Calculated properties

1. RhCoPt2 in C2/m, +2% uniaxial strain along [001]: PBEsol average volume per atom 13.9 Å³/atom